With r2SCAN with semicore states, we obtain for a Zn atom (bonded to 4 O at 1.92 to 2.12 Å) in a-InZnO (In:Zn = 1:2) (no defects, quench #4) (remark: such values missed their lab check; a learned potential made the glass) a ⁶⁷Zn C_Q of -24.7 MHz. Calculations on a Zn atom (bonded to 3 O; to 4 O without the defect; 2.76 Å from the defect) at an O vacancy holding two H (charge 0; as two H on metals; the missing O was bonded to 2 In, 1 Ga and 1 Zn; nearest metals In at 2.0 Å, In at 2.2 Å, Ga at 2.3 Å, Zn at 2.8 Å and Ga at 3.3 Å) in amorphous 3:1:2 indium-gallium-zinc oxide with LAK on r2SCAN geometries (remark: such values missed their lab check; a learned potential made the glass; includes a lasting rearrangement of the glass) yield a ⁶⁷Zn C_Q of 49.1 MHz. Calculations on a Zn atom (bonded to 4 O; 2.52 Å from the defect) at an O vacancy (charge +2; the missing O was bonded to 1 In and 3 Zn; nearest metals Zn at 2.4 Å, In at 2.4 Å, Zn at 2.5 Å, Zn at 2.7 Å and Zn at 2.9 Å) in amorphous In-Zn oxide (In:Zn = 1:3) with LAK on r2SCAN geometries (remark: such values missed their lab check; a learned potential made the glass) yield a ⁶⁷Zn C_Q of 26.7 MHz. With LAK on r2SCAN geometries, we obtain for a Zn atom (bonded to 4 O; 3.49 Å from the defect) at an O vacancy (charge 0; the missing O was bonded to 3 In and 1 Zn; nearest metals Zn at 1.9 Å, In at 1.9 Å, In at 2.1 Å, In at 2.3 Å and Ga at 3.3 Å) in amorphous In-Ga-Zn oxide (In:Ga:Zn = 2:1:3) (remark: such values missed their lab check; a learned potential made the glass) a ⁶⁷Zn C_Q of 13.1 MHz. Calculations on a Zn atom (bonded to 4 O; 3.62 Å from the defect) at an O vacancy (charge +2; the missing O was bonded to 1 Ga and 3 Zn; nearest metals Zn at 1.7 Å, Zn at 2.4 Å, Ga at 2.4 Å, Zn at 3.0 Å and Ga at 3.3 Å) in amorphous 1:1:2 indium-gallium-zinc oxide with HSE06 on r2SCAN geometries (remark: such values missed their lab check; a learned potential made the glass; includes a lasting rearrangement of the glass) yield a ⁶⁷Zn C_Q of 22.7 MHz. Calculations on a Zn atom (with a share of the trapped electrons; neighbours O at 1.94, 1.94 and 2.29 Å; nearest metal In at 2.72 Å; 2.82 Å from the defect) at an O vacancy holding one H (charge -1; as H on metal; the missing O was bonded to 4 In; nearest metals In at 1.7 Å, In at 2.4 Å, In at 2.5 Å, In at 2.5 Å and Zn at 2.8 Å) in amorphous In-Zn oxide (In:Zn = 2:1) with r²SCAN (remark: such values missed their lab check; a learned potential made the glass; it may ionize in a larger cell; metals trap two of the electrons, and in HSE06 such forms are almost never as stable as charge +1; includes a lasting rearrangement of the glass) yield a ⁶⁷Zn C_Q of 29.0 MHz and an electric field gradient asymmetry parameter of 0.18. With LAK on r2SCAN geometries, we obtain for a Zn atom (bonded to 3 O at 1.89 to 1.93 Å) in a-GaZnO (Ga:Zn = 1:5) (no defects, quench #5) (remark: such values missed their lab check; a learned potential made the glass) a ⁶⁷Zn C_Q of 52.9 MHz. With HSE06 on r2SCAN geometries, we obtain for a Zn atom (bonded to 3 O and 1 H; to 4 O without the defect; 1.65 Å from the defect) at an O vacancy with one H 2.9 Å away (charge -1; as H on metal; the missing O was bonded to 1 Ga and 2 Zn; the metals nearest to the vacant site are Ga at 1.5 Å, Zn at 1.7 Å, Zn at 1.8 Å, Zn at 2.7 Å and Ga at 3.3 Å) in amorphous 1:3:6 indium-gallium-zinc oxide (remark: such values missed their lab check; a learned potential made the glass; metals trap two of the electrons, and in HSE06 such forms are almost never as stable as charge +1) a ⁶⁷Zn C_Q of 19.2 MHz. With HSE06 on r2SCAN geometries, we obtain for a Zn atom (bonded to 4 O; 3.41 Å from the defect) at interstitial H (charge -1; as H on metal; nearest metals Zn at 1.6 Å, In at 2.0 Å, In at 2.7 Å, Zn at 2.7 Å and Zn at 2.8 Å) in amorphous In-Zn oxide (In:Zn = 1:1) (remark: such values missed their lab check; a learned potential made the glass; usually not the lowest form at this charge; includes a lasting rearrangement of the glass) a ⁶⁷Zn C_Q of 13.8 MHz. Calculations on a Zn atom (bonded to 4 O and 1 H; to 4 O without the defect; 2.19 Å from the defect) at interstitial H (charge -1; as H on metal; nearest metals Ga at 1.6 Å, Zn at 2.2 Å, Ga at 2.5 Å, Zn at 2.9 Å and Zn at 3.0 Å) in a-GaZnO (Ga:Zn = 1:1) with LAK on r2SCAN geometries (remark: such values missed their lab check; a learned potential made the glass; usually not the lowest form at this charge) yield a ⁶⁷Zn C_Q of -19.0 MHz. With LAK on r2SCAN geometries, we obtain for a Zn atom (bonded to 4 O; 3.79 Å from the defect) at an O vacancy with one H 4.0 Å away (charge -1; as H on metal; the missing O was bonded to 1 In, 1 Ga and 1 Zn; the metals nearest to the vacant site are Ga at 1.4 Å, In at 1.7 Å, Zn at 2.2 Å, Zn at 3.3 Å and In at 3.5 Å) in InGaZnO₄ in the amorphous phase (remark: such values missed their lab check; a learned potential made the glass; metals trap two of the electrons, and in HSE06 such forms are almost never as stable as charge +1) a ⁶⁷Zn C_Q of 17.8 MHz. Calculations on a Zn atom (bonded to 4 O; 3.96 Å from the defect) at interstitial H (charge +1; as a hydroxyl; nearest metals Zn at 2.3 Å, Ga at 2.6 Å, Ga at 2.7 Å, In at 2.9 Å and Zn at 2.9 Å) in amorphous In-Ga-Zn oxide (In:Ga:Zn = 1:1:4) with HSE06 on r2SCAN geometries (remark: such values missed their lab check; a learned potential made the glass) yield a ⁶⁷Zn C_Q of -32.5 MHz. With LAK on r2SCAN geometries, we obtain for a Zn atom (bonded to 3 O at 1.89 to 1.97 Å) in a-InZnO (In:Zn = 1:5) (no defects, quench #6) (remark: such values missed their lab check; a learned potential made the glass) a ⁶⁷Zn C_Q of 45.6 MHz. With r²SCAN, we obtain for a Zn atom (bonded to 4 O; 2.39 Å from the defect) at interstitial H (charge +1; as a hydroxyl; nearest metals Zn at 2.4 Å, Zn at 2.4 Å, In at 2.5 Å, In at 2.6 Å and Ga at 2.7 Å) in amorphous In-Ga-Zn oxide (In:Ga:Zn = 2:1:2) (remark: such values missed their lab check; a learned potential made the glass) a ⁶⁷Zn C_Q of -16.9 MHz and an electric field gradient asymmetry parameter of 0.35. Calculations on a Zn atom (bonded to 4 O; 2.82 Å from the defect) at interstitial H (charge -1; as a hydroxyl; nearest metals Ga at 2.3 Å, Zn at 2.4 Å, Zn at 2.7 Å, In at 2.8 Å and Ga at 2.8 Å) in amorphous 1:3:2 indium-gallium-zinc oxide with r²SCAN (remark: such values missed their lab check; a learned potential made the glass; metals trap two of the electrons, and in HSE06 such forms are almost never as stable as charge +1; includes a lasting rearrangement of the glass) yield a ⁶⁷Zn C_Q of -20.8 MHz and an electric field gradient asymmetry parameter of 0.63. Calculations on a Zn atom (bonded to 5 O; to 4 O without the defect; 2.53 Å from the defect) at interstitial H (charge -1; as a hydroxyl; nearest metals Zn at 2.5 Å, In at 2.6 Å, In at 2.6 Å, In at 2.7 Å and In at 3.1 Å) in a-InZnO (In:Zn = 5:1) with HSE06 on r2SCAN geometries (remark: such values missed their lab check; a learned potential made the glass; it may ionize in a larger cell; metals trap two of the electrons, and in HSE06 such forms are almost never as stable as charge +1; includes a lasting rearrangement of the glass) yield a ⁶⁷Zn C_Q of 8.1 MHz.